First-principles data

Q: What does PBE0-D3(BJ)/SMD//B3LYP-D4 give for the aqueous cleavage of the Si-Si bond of SiH-Si at a corner of a ten-atom cage cut from silicon and capped with H, as on a (111) face (a cluster model of silicon) by HF (3 further explicit waters, etchant at 1 mol/L, associative path) (remark: this method missed its lab check)?
A: The G(reactant complex) − G(separated reactants) at 25 °C is 25.6 kJ/mol, the free energy of activation from the separated reactants to the first transition state at 25 °C (Si–F bond formation with 2 hydrogen transfers) is 85.6 kJ/mol, the relative Gibbs free energy of transition state 2 at 25 °C (Si–Si bond cleavage and H transfer, separated reactants taken as zero) is 133.2 kJ/mol and the ΔG(separated reactants → product complex) at 25 °C is 10.2 kJ/mol.

Task: estimate the LC-ωPBE-D3(BJ)/SMD//B3LYP-D4 result for Si–N bond cleavage in Si(NH2)2F-NHSiH3 (silicon nitride cluster model) via acid hydrolysis with aqueous H3O⁺ (6 extra explicit H2O, [etchant] = 1 M, associative pathway) (remark: this method missed its lab check).
Answer: G(reactant complex) − G(separated reactants) at 25 °C 1.5 kJ/mol, ΔG_TS1 relative to the sum of the isolated reactants (Si–O bond making, T = 25 °C) 15.3 kJ/mol, relative free energy ΔG of the adduct IM1 at 25 °C (separated reactants taken as zero) -17.6 kJ/mol, Gibbs free energy change from the separated reactants to the second intermediate, an adduct, at 25 °C -23.0 kJ/mol, Gibbs free energy of TS3 (2 H transfers) relative to the separated reactants at 25 °C -24.3 kJ/mol and Int3 adduct free energy vs. free reactants (25 °C) -63.2 kJ/mol

Q: What does ωB97M-V/C-PCM//B3LYP-D4 give for the aqueous cleavage of the Si-O bond of Si(OCH3)2(CH2OC(O)(C(CH3)(=CH2)))-OCH3 by OH⁻ (3 extra explicit H2O, [etchant] = 1 M, associative pathway) (remark: this method missed its lab check)?
A: The G(reactant complex) − G(separated reactants) at 25 °C is 35.5 kJ/mol, the ΔG_TS1 relative to the sum of the isolated reactants (Si–O bond making, T = 25 °C) is 56.0 kJ/mol, the free energy of the adduct intermediate relative to the isolated reactants at 25 °C is 8.9 kJ/mol, the free energy of the second transition state (Si–O bond breaking and 2 hydrogen transfers) with respect to the isolated reactants at 25 °C is 33.9 kJ/mol and the ΔG(separated reactants → product complex) at 25 °C is -16.6 kJ/mol.

Q: What does r²SCAN-D4/SMD//B3LYP-D4 give for the aqueous oxidation of the Ge-H bond of GeH2(GeH3)-H (a cluster model of germanium) by HO2⁻ (3 further explicit waters, etchant at 1 mol/L, one-step oxidation) (remark: this method missed its lab check)?
A: The G(reactant complex) − G(separated reactants) at 25 °C is 20.0 kJ/mol, the Gibbs energy at 25 °C of the activated complex (forming Ge···O and H···O, breaking Ge···H and O···O) minus that of the isolated reactants is 82.8 kJ/mol and the ΔG(separated reactants → product complex) at 25 °C is -336.2 kJ/mol.

Q: What does PBE0-D3(BJ)/SMD//B3LYP-D4 give for the aqueous cleavage of the Ge-S bond of Ge(OH)3-SGeH3 (a cluster model of sulfur-passivated germanium) by HF (3 extra explicit H2O, [etchant] = 1 M, associative pathway) (remark: this method missed its lab check)?
A: The G(reactant complex) − G(separated reactants) at 25 °C is 22.7 kJ/mol, the ΔG_TS1 relative to the sum of the isolated reactants (Ge–F bond making, T = 25 °C) is 68.5 kJ/mol, the free energy of the adduct intermediate relative to the isolated reactants at 25 °C is 17.5 kJ/mol, the free energy of the second transition state (Ge–S bond breaking and 2 hydrogen transfers) with respect to the isolated reactants at 25 °C is 77.9 kJ/mol and the ΔG(separated reactants → product complex) at 25 °C is 34.8 kJ/mol.

Q: What does LC-ωPBE-D3(BJ)/SMD//B3LYP-D4 give for H2O2-mediated Hf–O bond scission in the HfO2 model cluster Hf(OH)2F-OHf(OH)3 in water without cleavage of the etchant's O–O bond (with 3 extra explicit water molecules and 1 M etchant, route where the new group first attaches to the metal) (remark: this method missed its lab check; includes the metal's uptake of water; the metal may hold too few waters; forms with a further bridge, which can be much lower, were left out)?
A: The G(reactant complex) − G(separated reactants) at 25 °C is -56.7 kJ/mol, the G(first intermediate) − G(separated reactants) at 25 °C (intermediate with the bond intact and a new non-water group on the metal) is -77.8 kJ/mol, the Gibbs free energy change at 25 °C from the separated reactants to the second intermediate, with the bond intact and a new non-water ligand on the metal center is -115.1 kJ/mol, the Gibbs free energy of TS3 (2 H transfers) relative to the separated reactants at 25 °C is -62.6 kJ/mol, the relative Gibbs energy of IM3 (bond unbroken, new non-aqua ligand on the metal center, separated reactants = 0, 25 °C) is -60.7 kJ/mol and the Gibbs energy of the fourth intermediate relative to the separated reactants (with the bond whole and a new group other than water on the metal, 25 °C) is -58.3 kJ/mol.

Task: estimate the PBE0-D3(BJ)/SMD//B3LYP-D4 result for the aqueous cleavage of the Ge-O bond of GeH2(SiH3)-OH (a cluster model of SiGe) by HF with H3O⁺ (3 further explicit waters, etchant at 1 mol/L, its parts already together, associative path) (remark: this method missed its lab check).
Answer: G(reactant complex) − G(separated reactants) at 25 °C 12.9 kJ/mol, free energy of the adduct intermediate relative to the isolated reactants at 25 °C 9.9 kJ/mol and ΔG(separated reactants → product complex) at 25 °C 3.0 kJ/mol

Q: What does LC-ωPBE-D3(BJ)/SMD//B3LYP-D4 give for Si-N bond breaking in silicon nitride (modeled by the cluster Si(OH)3-N(SiH3)2) by H2O with assistance from 1,2-ethanediamine in aqueous solution (3 extra explicit H2O, [etchant] = 1 M, associative pathway) (remark: this method missed its lab check)?
A: The G(reactant complex) − G(separated reactants) at 25 °C is 0.1 kJ/mol, the Gibbs free energy of the first transition state (Si-O bond formation and H transfer) relative to the separated reactants at 25 °C is 57.3 kJ/mol, the relative free energy ΔG of the adduct IM1 at 25 °C (separated reactants taken as zero) is 35.6 kJ/mol, the free energy of the hydrogen-transfer transition state TS2 with respect to the isolated reactants at 25 °C is 59.5 kJ/mol, the Gibbs free energy change from the separated reactants to the second intermediate, an adduct, at 25 °C is 53.8 kJ/mol and the ΔG(separated reactants → product complex) at 25 °C is -21.5 kJ/mol.

Q: What does LC-ωPBE-D3(BJ)/SMD//B3LYP-D4 give for the aqueous cleavage of the Ge-O bond of Ge(OH)3-OGe(OH)3 (a cluster model of GeO2) by HO2⁻ (keeping its O-O bond) (3 further explicit waters, etchant at 1 mol/L, associative path) (remark: this method missed its lab check)?
A: The G(reactant complex) − G(separated reactants) at 25 °C is -14.1 kJ/mol, the Gibbs free energy of the first transition state (Ge-O bond formation and H transfer) relative to the separated reactants at 25 °C is 4.4 kJ/mol, the free energy of the adduct intermediate relative to the isolated reactants at 25 °C is -23.6 kJ/mol, the Gibbs free energy of TS2 (Ge–O bond cleavage) relative to the separated reactants at 25 °C is 19.7 kJ/mol and the ΔG(separated reactants → product complex) at 25 °C is -21.0 kJ/mol.

Task: estimate the PBE0-D3(BJ)/SMD//B3LYP-D4 result for the reaction of HF with Ga(OH)2(H2O)–AsH2 (model compound for GaAs) that cleaves the Ga–As linkage in aqueous solution (with 3 extra explicit water molecules and 1 M etchant, route where the new group first attaches to the metal) (remark: this method missed its lab check; includes the metal's uptake of water; the metal may hold too few waters).
Answer: G(reactant complex) − G(separated reactants) at 25 °C -14.7 kJ/mol, ΔG_TS1 relative to the sum of the isolated reactants (Ga–F bond making, T = 25 °C) 31.5 kJ/mol, G(first intermediate) − G(separated reactants) at 25 °C (intermediate with the bond intact and a new non-water group on the metal) -32.9 kJ/mol, free energy of the hydrogen-transfer transition state TS2 with respect to the isolated reactants at 25 °C 37.9 kJ/mol, Gibbs free energy change at 25 °C from the separated reactants to the second intermediate, with the bond intact and a new non-water ligand on the metal center 4.8 kJ/mol and G(TS3, Ga-As breaking) − ΣG(isolated reactants) at 25 °C 7.0 kJ/mol

Task: estimate the r²SCAN-D4/SMD//B3LYP-D4 result for the aqueous cleavage of the Si-N bond of Si(NH2)3-NH2 (a cluster model of silicon nitride) by H2PO4⁻ (3 further explicit waters, etchant at 1 mol/L, associative path) (remark: this method missed its lab check).
Answer: G(reactant complex) − G(separated reactants) at 25 °C -1.8 kJ/mol, ΔG_TS1 relative to the sum of the isolated reactants (Si–O bond making, T = 25 °C) 25.1 kJ/mol, relative free energy ΔG of the adduct IM1 at 25 °C (separated reactants taken as zero) -25.3 kJ/mol, Gibbs free energy change from the separated reactants to the second intermediate, an adduct, at 25 °C -27.1 kJ/mol, Gibbs free energy of TS2 (Si–N bond cleavage) relative to the separated reactants at 25 °C -17.3 kJ/mol and ΔG(separated reactants → product complex) at 25 °C -98.2 kJ/mol

Q: What does ωB97M-V/SMD//B3LYP-D4 give for the aqueous cleavage of the Si-O bond of Si(OSiH3)F2-OSiH3 (a cluster model of SiO2) by OH⁻ with N(CH3)4⁺ (3 further explicit waters, etchant at 1 mol/L, its parts already together, associative path) (remark: this method missed its lab check)?
A: The G(reactant complex) − G(separated reactants) at 25 °C is 23.2 kJ/mol, the Gibbs free energy of the first transition state (Si-O bond formation and H transfer) relative to the separated reactants at 25 °C is 34.9 kJ/mol, the free energy of the adduct intermediate relative to the isolated reactants at 25 °C is -61.8 kJ/mol, the Gibbs free energy of TS2 (Si–O bond cleavage) relative to the separated reactants at 25 °C is 3.8 kJ/mol and the ΔG(separated reactants → product complex) at 25 °C is -52.2 kJ/mol.

Task: estimate the ωB97M-V/C-PCM//B3LYP-D4 result for the aqueous cleavage of the Si-N bond of Si(NHSiH3)3-NH2 (a cluster model of silicon nitride) by NH2O⁻ (3 further explicit waters, etchant at 1 mol/L, associative path) (remark: this method missed its lab check).
Answer: G(reactant complex) − G(separated reactants) at 25 °C 17.3 kJ/mol, ΔG_TS1 relative to the sum of the isolated reactants (Si–O bond making, T = 25 °C) 49.7 kJ/mol, relative free energy ΔG of the adduct IM1 at 25 °C (separated reactants taken as zero) 38.4 kJ/mol, free energy of the hydrogen-transfer transition state TS2 with respect to the isolated reactants at 25 °C 48.8 kJ/mol, Gibbs free energy change from the separated reactants to the second intermediate, an adduct, at 25 °C 42.9 kJ/mol and G_rel of the 3rd TS (Si-O bond-forming step, T = 25 °C, zero at separated reactants) 65.9 kJ/mol

Q: What does ωB97M-V/SMD//B3LYP-D4 give for the aqueous cleavage of the Sn-O bond of Sn(OH)3-OIn(OH)2(H2O) (a cluster model of an oxide of In, Ga, Zn or Sn, such as IGZO or ITO) by HF2⁻ (with 3 extra explicit water molecules and 1 M etchant, route where the new group first attaches to the metal) (remark: this method missed its lab check; includes the metal's uptake of water; the metal may hold too few waters; forms with a further bridge, which can be much lower, were left out)?
A: The G(reactant complex) − G(separated reactants) at 25 °C is -68.4 kJ/mol, the Gibbs free energy of the first transition state (Sn-F bond formation and H transfer) relative to the separated reactants at 25 °C is -59.7 kJ/mol, the G(first intermediate) − G(separated reactants) at 25 °C (intermediate with the bond intact and a new non-water group on the metal) is -111.3 kJ/mol, the Gibbs free energy change ΔG on going from the separated reactants to the second TS (Sn–F bond formation) at 25 °C is -66.2 kJ/mol, the Gibbs free energy change at 25 °C from the separated reactants to the second intermediate, with the bond intact and a new non-water ligand on the metal center is -132.6 kJ/mol and the G(TS3, Sn-O breaking) − ΣG(isolated reactants) at 25 °C is -78.5 kJ/mol.

Q: What does ωB97M-V/C-PCM//B3LYP-D4 give for the oxidation of the Ge–Si bond in Ge(SiH3)(OH)2-SiH3 (a cluster model of SiGe) by aqueous H2O2 in the presence of H3O⁺ (+3 explicit H2O, [preassociated etchant] = 1 M, stepwise oxidation) (remark: this method missed its lab check)?
A: The G(reactant complex) − G(separated reactants) at 25 °C is -1.9 kJ/mol, the Gibbs free energy change from the isolated reactants to the first intermediate, in which the bond remains intact, at 25 °C is 66.9 kJ/mol, the Gibbs free energy of TS2 (Ge–Si bond cleavage) relative to the separated reactants at 25 °C is 77.6 kJ/mol, the ΔG of IM2 relative to isolated reactants at 25 °C (bond broken, vacated site empty) is -12.9 kJ/mol, the Gibbs energy of the third transition state relative to the separated reactants (Ge-O forms, O-O breaks and 2 H transfers, 25 °C) is 42.9 kJ/mol and the ΔG(separated reactants → product complex) at 25 °C is -462.0 kJ/mol.

Q: What does ωB97M-V/C-PCM//B3LYP-D4 give for the aqueous oxidation of the Si-Si bond of SiH(OSiH3)2-SiH3 (a cluster model of silicon's native oxide) by HO2⁻ (microsolvated by 3 additional H2O, c(etchant) = 1 mol/L, oxidation in multiple steps) (remark: this method missed its lab check)?
A: The G(reactant complex) − G(separated reactants) at 25 °C is 34.3 kJ/mol, the free energy of the adduct intermediate relative to the isolated reactants at 25 °C is -18.5 kJ/mol, the ΔG‡ of TS2 measured from the separated reactants at 25 °C (Si–O formation with Si–Si and O–O scission) is 19.2 kJ/mol and the ΔG(separated reactants → product complex) at 25 °C is -561.6 kJ/mol.